| crystal | space group | system | functional | remark | result |
|---|---|---|---|---|---|
| rhombohedral perovskite AlLaO$_3$ | - | Mg incorporated on the Al sublattice, total magnetic moment 2 μB for q = +1 and 1 μB for q = 0 | HISS | such values missed their lab check | effective phonon energy ħΩ in charge state +1, along the +1/0 configuration coordinate 29 meV; relaxation energy in charge state 0, from the equilibrium geometry of charge state +1 1.59 eV; S$_{HR}$ in charge state 0, from the geometry of charge state +1 41; effective phonon energy ħΩ in charge state 0, along the +1/0 configuration coordinate 35 meV; full width at half maximum of the emission band at 0 K for electron capture at charge +1 0.66 eV |
| bare monoclinic ZrO2(-111) | - | surface Zr atom (bonded to 6 O, and to N of the adsorbate; 1.4 Å below the adsorbate-free surface's top heavy atom) beside intact adsorbed NF3, coverage 0.75 per nm² | HSE06 ΔSCF on r²SCAN+rVV10 geometries | its lab check passed, but had no case like this; its calibration, in a metal, may not carry over; at best metastable, as a reacted form is lower; less sure for a transition metal in a compound | BE(Zr 3d5/2) relative to E$_{vac}$ of the surface prior to adsorption (single-line experimental calibration) 186.83 eV |
| Si-N cleavage reaction in silicon nitride wet etching by aqueous OH⁻ (model cluster SiF$_3$-N(SiH$_3$)$_2$) | - | associative attack at 1 molar etchant, with 6 more water molecules included explicitly | ωB97M-V/C-PCM//B3LYP-D4 | this method missed its lab check; in ωB97M-V/SMD it lies below a neighboring minimum, so is no barrier from that side | ΔG(separated reactants → transition state 2) for forming the Si–O bond at 25 °C -37.1 kJ/mol; Gibbs free energy of the fourth transition state (Si-N bond cleavage) relative to the separated reactants at 25 °C -62.7 kJ/mol |
| 4H-SiC | - | complex formed by Be incorporated on the Si sublattice and P incorporated on the Si sublattice, 4H, -1 charge state, two Si sites coordinated by 4 C (1.88–1.89 Å) and by 4 C (1.89–1.90 Å) respectively | r2SCAN | such values missed their lab check | initial-state C 1s BE shift vs. pristine bulk (one atom, 3.2 Å from defect center) 0.44 eV; initial-state Si 2p BE shift vs. pristine bulk (one atom, 3.4 Å from defect center) -0.65 eV; initial-state Si 2p BE shift vs. pristine bulk (one atom, 3.8 Å from defect center) -0.64 eV; Si 2p ΔBE (initial state, defective minus perfect crystal, 2-atom average at 4.0 Å from the defect center) -0.67 eV; Si 2p ΔBE (initial state, defective minus perfect crystal, 2-atom average at 4.4 Å from the defect center) -0.64 eV |
| BN | F$\bar{4}$3m, #216 | complex formed by O incorporated on the N sublattice and Si incorporated on the B sublattice, charge +1, spin 1/2, about Cs symmetry, nucleus: B with 4 N at 1.56 to 1.58 Å, 2.44 Å from the atom with the most spin | r²SCAN on HSE06 geometries | this charge is never the stable one | boron-11 quadrupole coupling constant (QCC) 0.24 MHz; Voronoi spin population of the atom 0.005 electrons |
| polar orthorhombic HfO$_2$ | Pca2$_1$, #29 | complex formed by N incorporated on the O sublattice and Y incorporated on the Hf sublattice, charge-state-specific ground-state geometry | DD-r²SCAN | the supercell may bias an open shell's anisotropy; not checked against measurements | lowest principal elastic dipole moment at charge +1 and E$_F$ = E$_v$ (positive sign: defect expands the lattice) 8.8 eV; P$_2$ (principal elastic dipole components ordered P$_1$ ≤ P$_2$ ≤ P$_3$, positive = expansive), q = +1, E$_F$ = E$_{VBM}$ 16.8 eV; maximum principal elastic dipole, charge +1, E$_F$ − E$_{VBM}$ = 0 (positive for expansion) 25.8 eV |
| α-Al2O3 | R-3c | La on Al's site next to interstitial Cu, charge +1, atom: Cu with 6 O at 2.02 to 2.12 Å and 2 Al at 2.17 to 2.26 Å, part of the defect | r2SCAN | - | ground-state q$_{Bader}$(Cu) 0.55 e |
| ScAl | Pm-3m | dissolved Pt, rich limits set by the pure elements or spontaneous vacancies, ignoring other compounds | PBEsol on r²SCAN geometries | the same calculation in r2SCAN missed its lab check; may not be converged with the cell's size; this route is in doubt | Q (V_Sc mechanism, equilibrium, Sc-rich, from the most stable site) 3.79 eV; activation energy for Sc-vacancy-mediated diffusion at equilibrium under Al-rich conditions, referenced to the most stable site 1.35 eV |
| ZnO (P63mc) with Bi on 2.78% of the Zn sites (1.2×10²¹ cm⁻³) | - | periodic array of neutral dopants, at the undoped r2SCAN lattice, no spin-orbit coupling | r2SCAN | the same calculation in HSE06 missed its lab check | theoretical ΔE$_g$ (undoped host, same electron density, jellium background) -0.025 eV; optical band gap widening (undoped host, same electron concentration, jellium background) 1.335 eV; optical effective mass m*$_{opt}$ of the dopant-free host with as many extra electrons and a uniform neutralizing background 0.469 m_0; unscreened plasma frequency of the undoped host with the same number of electrons in a jellium background 1.86 eV |
| gas-phase ion-pair formation e⁻ + CoCp(CO)(OH2) → CoCp(CO)⁻ + H2O⁺ + e⁻ | - | - | ωB97M-V//ωB97X-D3(BJ) | not checked against measurements; a ground state's spin is unsure; spin-contaminated | thermodynamic threshold energy at 0 K 11.96 eV |
| O-site vacancy in 5:1 In:W amorphous oxide (cation atomic ratio) | - | E$_F$ = E$_C$, 20 sampled sites capable of trapping electrons | HSE06 (relaxed in HSE06) | a learned potential made the glass; not checked against measurements; single trapped electrons weren't searched, and may be lower in hybrids | fraction of sites with thermodynamically stable charge state +2 50 %; fraction of sites with thermodynamically stable charge state 0 50 % |
| diamond-cubic Ge | Fd$\bar{3}$m, #227 | complex formed by a substitutional Al impurity and a substitutional C impurity, at the measured lattice, charge -1, C3v symmetry, atom: the defect's Al, with 1 C and 3 Ge as neighbours | r2SCAN | - | Einstein wavenumber ν̃_E in the stiffest direction with the remaining atoms held fixed 345 cm⁻¹; Einstein-oscillator wavenumber ν̃_E for one atom vibrating along its second-stiffest axis in an otherwise rigid lattice 306 cm⁻¹; ν̃_E (softest axis, all other atoms fixed) 306 cm⁻¹ |
| amorphous Ga-Zn-O with Ga:Zn = 1:1 | - | O atom (bonded to 2 Ga and 1 Zn; 1.47 Å from the defect) at an O vacancy (charge +2; the missing O was bonded to 3 Ga; nearest metals Ga at 1.8 Å, Ga at 2.2 Å, Ga at 2.5 Å, Zn at 2.9 Å and Zn at 3.8 Å) | r2SCAN | not checked against measurements; a learned potential made the glass; includes a lasting rearrangement of the glass; without the cell's charged background, about 0.2 eV higher per unit of positive charge; with the core hole its sign may differ | initial-state O 1s binding energy relative to the average for oxygen in the defect-free film -0.20 eV; initial-state O 1s core-level binding energy shift relative to the same atom in the defect-free structure 0.32 eV |
| Ru impurity at the Σ9 (114)[1$\bar{1}$0] symmetric tilt grain boundary in face-centered cubic Rh | - | replacing the least crowded rhodium atom, one solute atom for every 1.23 nm² | r2SCAN | this method missed its lab check | ΔE$_{seg}$ (bulk Rh substitutional reference, negative = exothermic segregation) 0.15 eV |
| amorphous In-Ga oxide (In:Ga = 1:2) | - | Ga atom (bonded to 4 O; 3.81 Å from the defect) at an O vacancy holding one H (charge -1; as H on metal; the missing O was bonded to 1 In and 3 Ga; nearest metals Ga at 1.4 Å, Ga at 2.0 Å, Ga at 2.3 Å, In at 3.1 Å and Ga at 3.3 Å) | r2SCAN | such values missed their lab check; a learned potential made the glass; metals trap two of the electrons, and in HSE06 such forms are almost never as stable as charge +1 | ⁷¹Ga NMR quadrupolar coupling parameter C_Q 16.9 MHz; quadrupolar asymmetry parameter η$_Q$ 0.60 |
| I-covered Si(100) at 10.2 I atoms/nm², starting from the clean p(2×2) buckled-dimer surface | - | reaction 1/2 I2(g) → I(surface), 1.18 nm² surface cell | HSE06//r²SCAN+rVV10 | r2SCAN+rVV10 missed its lab check on metals; a rebuilt layer, which a real surface needn't reach | mean energy change of the reaction on going from zero to this coverage -1.04 eV; average ΔE of reaction over the coverage range from 8.5 per nm² to the present coverage -0.31 eV |
| InGaZnO$_4$ in a low-density amorphous state at 5.24 g/cm³ | - | In atom (with a share of the trapped electrons; neighbours O at 2.11, 2.21, 2.27 and 2.59 Å; H at 2.08 Å; nearest metal In at 2.84 Å; 1.55 Å from the defect) at an O vacancy holding one H (charge -1; as H on metal; the missing O was bonded to 2 In and 1 Zn; nearest metals In at 1.5 Å, In at 1.8 Å, Zn at 2.1 Å, Ga at 3.3 Å and Zn at 3.5 Å) | r2SCAN | a learned potential made the glass; it may ionize in a larger cell; metals trap two of the electrons, and in HSE06 such forms are almost never as stable as charge +1 | increase in s-electron count within the atomic sphere relative to the same atom without the defect 0.06 |
| Al(C5H5)Cl2* → AlCl2* + C5H5* over Al/Ru-terminated RuAl(110) | - | - | harmonic transition-state theory on optB88-vdW//rev-vdW-DF2 | the same calculation in rev-vdW-DF2 missed its lab check on barriers; a lower minimum than the products' lies just after the saddle | 300 °C reverse rate constant per site at unit coverages, log10(k/s⁻¹) 10.5 |
| gaseous SiCl3(OiPr) | - | name: trichloro(isopropoxy)silane | G0W0@ωB97X-D3(BJ)//ωB97X-D3(BJ) | not checked against measurements | binding energy of occupied level 16, counted from the highest, with levels of like energy grouped 20.2 eV; binding energy of occupied level 17, counted from the highest, with levels of like energy grouped 22.9 eV; binding energy of occupied level 18, counted from the highest, with levels of like energy grouped 25.2 eV; binding energy of occupied level 19, counted from the highest, with levels of like energy grouped 25.5 eV; binding energy of occupied level 20, counted from the highest, with levels of like energy grouped 26.4 eV; binding energy of occupied level 21, counted from the highest, with levels of like energy grouped 31.9 eV |
| loss of Cl from SiCl$_4$* giving SiCl$_3$* + Cl* on Si-terminated MnP-type RhSi(011), axes b < a < c, pre-dosed with 12.6 Si per nm² | - | surface cell area 1.58 nm² | harmonic transition-state theory on r²SCAN+rVV10//rev-vdW-DF2 | the same calculation in rev-vdW-DF2 missed its lab check on clean surfaces' barriers; the search may have missed a lower arrangement of the layer; the saddle is mainly another motion than the bond's breaking; may be too fast, as any rise to the separated fragments isn't counted | log10 of the forward rate constant in s⁻¹ at 200 °C 6.5; log10 of the forward rate constant in s⁻¹ at 300 °C 7.5; log10 of the forward rate constant in s⁻¹ at 400 °C 8.2; log10 of the reaction probability per incident gas molecule at 300 °C -4.6 |
| aqueous Si-C hydrolysis of low-k OSG (cluster model SiF$_3$-CH$_3$) | - | microsolvated by 6 additional waters, in pure water, associative channel | LC-ωPBE-D3(BJ)/SMD//B3LYP-D4 | this method missed its lab check; in ωB97M-V/SMD it lies below a neighboring minimum, so is no barrier from that side | ΔG‡ of TS2 (2 H transfers) measured from the separated reactants at 25 °C 26.2 kJ/mol |
| MoP | P$\bar{6}$m2, #187 | freestanding nanowire (growth direction [10$\bar{1}$0], diameter 1.66 nm), 84 atoms/cell, cell formula Mo$_{42}$P$_{42}$ | r2SCAN | - | broken-bond fraction of the ideal bulk-truncated structure (bulk bonds ≤ 2.94 Å) 15 %; fraction of undercoordinated atoms in the ideal bulk-cut structure 45 % |
| zinc blende Al0.67Sc0.33N with C on 2.08% of the anion sites and O on 2.08% of the anion sites | - | stress-free, one quasi-random Al32Sc16CN46O cell | r²SCAN+rVV10 | - | average Bader charge per Al atom 2.48 e; average Bader charge per Sc atom 1.87 e; average Bader charge per N atom -2.27 e; average Bader charge per O atom -1.63 e; average Bader charge per C atom -3.02 e |
| layered hexagonal phase of ZnO with a manganese cation fraction of 25%, constrained to stay flat | - | cell and ions relaxed to zero stress, single Zn$_{36}$Mn$_{12}$O$_{48}$ SQS cell | r2SCAN | not checked against measurements; an electronic state is unsure; a structure has almost no gap, so the k-mesh may be too coarse; sensitive to the k-mesh or electronic state | ΔE relative to wurtzite 91.6 meV per formula unit |
| bare Al(111) slab | - | one impact of a neutral 25 eV Ar atom, incidence: normal, aim offset: 0.1 Å from the highest Al, impact parameters: 0.10 Å (Al, top) and 1.54 Å (Al, 2.5 Å below top), slab: 0 K, depth origin: highest host atom (negative = above) | r²SCAN molecular dynamics | one trajectory, not a mean | depth coordinate of the projectile at time 1.2 fs -3.87 Å; depth coordinate of the projectile at time 7.1 fs -3.22 Å; depth coordinate of the projectile at time 13 fs -2.57 Å; depth coordinate of the projectile at time 19.1 fs -1.92 Å; depth coordinate of the projectile at time 26 fs -1.31 Å; depth coordinate of the projectile at time 27.5 fs -1.22 Å |
| C-type Y$_2$O$_3$ | - | complex formed by a H interstitial and a H interstitial, charge +1, spin 1/2, about C1 symmetry, nucleus: O with 4 Y at 2.26 to 2.33 Å and 1 H at 2.33 Å, 2.33 Å from the atom with the most spin | HSE06 | this charge is never the stable one | isotropic part of the ¹⁷O hyperfine tensor -25.0 MHz; ¹⁷O anisotropic hfi parameter (A∥ − a)/2 -16.5 MHz; nuclear quadrupole coupling constant of ¹⁷O -1.46 MHz; electric field gradient asymmetry parameter 0.55; Voronoi spin population of the atom 0.097 electrons; s contribution to the site's PAW-sphere spin magnetisation 0.004 electrons |
| MgCl2(10-14) | - | ligand transfer Cl* + Hacnac → acnac* + HCl (acnac = 4-iminopent-2-en-2-olate), which hands acnac to a top Mg atom (originally bonded to 5 Cl), 1.56 nm² cell | r²SCAN+rVV10 | this method missed its lab check on barriers | ΔE‡ relative to the adsorbed state 1.73 eV; transition state energy with respect to the separated reactants 0.18 eV; backward barrier from the adsorbed product state 0.12 eV |
| clean InN(000$\bar{1}$)-(2×2) surface with In adatoms | - | reaction Al(CH3)3(g) → Al(CH3)2* + CH3* (dissociative adsorption; Al(CH3)2 goes to the N rest atom and CH3 to the In adatom) at an adatom and the nearest rest atom (bare In and bare N), 1.30 nm² surface cell | r²SCAN+rVV10 | - | ΔE$_{ZPE}$ of the intrinsic activation barrier (adsorbed state → TS) -0.01 eV; zero-point vibrational energy (ZPVE) correction to the TS energy, relative to the separated reactants 0.00 eV; change in zero-point energy on adsorption, before reaction 0.01 eV; zero-point vibrational contribution to the energy of reaction, with the separated reactants as the zero of energy and the product as the final state 0.03 eV |
| amorphous GeO2 | - | one HF molecule, at one cell's bottleneck, in a ring of 9 Ge and 9 O atoms, centred 2.08 Å from the nearest atom of the undisturbed glass, closest contact H to O 2.19 Å | transition-state theory on r²SCAN+rVV10 | not checked against measurements; a learned potential made the glass; uncertain by an order of magnitude or more; a real film may be far more permeable | common logarithm of that cell's permeation coefficient in mol/(m s Pa) for a dilute gas at 200 °C -12.3; common logarithm of that cell's permeation coefficient in mol/(m s Pa) for a dilute gas at 400 °C -12.8 |
| a-InGaZnO (In:Ga:Zn = 2:1:3) | - | O atom (bonded to 1 In and 2 Zn; 3.63 Å from the defect) at an O vacancy holding one H (charge +1; as H on metal; the missing O was bonded to 4 In; nearest metals In at 2.1 Å, In at 2.2 Å, In at 2.4 Å, In at 2.7 Å and Zn at 3.0 Å) | HSE06 on r²SCAN geometries | such values missed their lab check; a learned potential made the glass | ¹⁷O quadrupole coupling C_Q (eQV_zz/h) 5.44 MHz |
| a-La$_2$Si$_2$O$_7$ | - | reaction Si-O + CH3OH → Si-OCH3 + H-O of one molecule with one Si-O bond, bond with min. E$_{TS}$ among those tested | r²SCAN on r²SCAN+rVV10 geometries | barely checked against measurements; a learned potential made the glass; probably about 0.2 eV too low, to judge by coupled cluster on molecules; the search is unsure in glasses with a metal; the molecule may have easier ways to react; includes the molecule's move from another atom, where it may react more easily | E$_a$ (from the molecule's lowest state next to the bond) 1.03 eV |
| lanthanum and vanadium co-doped HfO$_2$, antipolar orthorhombic phase (Pbca), at 9.38% and 9.38% of cation sites, respectively | - | cell and ions relaxed to zero stress, single Hf$_{26}$La$_3$V$_3$O$_{64}$ SQS cell | HSE06 on r²SCAN+rVV10 geometries | not checked against measurements | theoretical energy gap (counting any defect levels) 2.58 eV |